Mn at the Σ9 (221)[1-10] symmetric tilt grain boundary in fcc Rh, one solute atom per 0.87 nm² by r2SCAN (remark: this method missed its lab check) -> E_seg at the most favorable segregation site, relative to a substitutional site in bulk Rh (negative if bound) -0.12 eV